DFT results

[vdW-DF-cx] aluminium sulfide (Al2S3) in R-3m, no. 166: net moment = 0.00 μB per atom
[optB86b-vdW] 1T-nickel ditelluride: net moment = 0.00 μB per atom
[DFT (r2SCAN)] Pd5Te in C2/m, no. 12: net moment = 0.00 μB per atom
[r2SCAN+rVV10] Hg4SiS6 in Cc: net moment = 0.00 μB per atom
[hybrid DFT (HSE06)] InGaSnO5 in Pnma, no. 62: net moment = 0.00 μB per atom
[DFT-PBEsol] La16MnCu15Sb32 in I-42m: net moment = 0.00 μB per atom
[r2SCANh] BaAgScTe3 in Cmcm, no. 63: net moment = 0.00 μB per atom
[DFT (r2SCAN)] anatase-type zirconium dioxide: net moment = 0.00 μB per atom
[hybrid DFT (HSE06)] Ca2Bi2Se5 in P-3m1, no. 164: net moment = 0.00 μB per atom
[DFT (r2SCAN)] wurtzite-stannite copper cadmium tin selenide: net moment = 0.00 μB per atom
[r2SCAN+rVV10] TlIn5Se7 in P21/m, no. 11: net moment = 0.00 μB per atom
[r2SCAN+U+rVV10] Sc7V9O24 in P1, no. 1: net moment = 0.45 μB per atom
[r2SCAN+rVV10] LiSc4O5 in I4/m: net moment = 0.00 μB per atom
[r2SCAN+U] ilmenite-type NiMnO3: net moment = 0.20 μB per atom [experiment: saturation moment per atom 0.088 μB (298 K, room temperature, not ground state)]
[DFT (LDA)] Sr3AlSb3 in Cmce, no. 64: net moment = 0.00 μB per atom
[DFT (r2SCAN)] TiCoNi2 in Cmcm: net moment = 0.25 μB per atom